Simulation summary

1. hexagonal CSi3Y5 in P6_3/mcm, +3.6% uniaxial strain along [1-100], other dimensions held: DFT-PBE calculated E_g 0.00 eV
2. Al3P2As in Imm2: GFN1-xTB (tight binding) (remark: without LO-TO splitting) ω_max(Γ) 402 cm-1